Simulation summary

PBEsol on r2SCAN geometries predicts that vacancy-mediated Cr diffusion in hexagonal tantalum diboride (TaB2) (space group P6/mmm) (on the Ta sublattice, in a pair with one Ta vacancy) has a μ(Cr) at the transition state of 0 Bohr magnetons.